With r2SCAN, we obtain for a Zn atom (bonded to 4 O; 3.28 Å from the defect) at interstitial H (charge -1; as H on metal; nearest metals In at 1.9 Å, In at 2.0 Å, Zn at 3.3 Å, Zn at 3.3 Å and Ga at 3.3 Å) in amorphous InGaZnO$_{4}$ (remark: not checked against measurements; a learned potential made the glass; usually not the lowest form at this charge; without the cell's charged background, about 0.2 eV higher per unit of positive charge; with the core hole its sign may differ) an initial-state contribution to the Zn 1s binding energy shift from the average over Zn atoms in the defect-free film of -0.27 eV and a Zn 1s binding energy shift in the initial-state approximation, relative to the same atom without the defect of -0.17 eV.

With r2SCAN, we obtain for a Zn atom (bonded to 3 O; to 4 O without the defect; 2.37 Å from the defect) at an O vacancy holding one H (charge +1; as H on metal; the missing O was bonded to 1 In, 1 Ga and 2 Zn; nearest metals Ga at 1.9 Å, Zn at 2.0 Å, Zn at 2.4 Å, In at 2.8 Å and Zn at 3.6 Å) in amorphous In-Ga-Zn-O (In:Ga:Zn = 1:3:6) (remark: not checked against measurements; a learned potential made the glass; without the cell's charged background, about 0.2 eV higher per unit of positive charge; with the core hole its sign may differ) an initial-state contribution to the Zn 1s binding energy shift from the average over Zn atoms in the defect-free film of 0.53 eV and a Zn 1s binding energy shift in the initial-state approximation, relative to the same atom without the defect of 0.90 eV.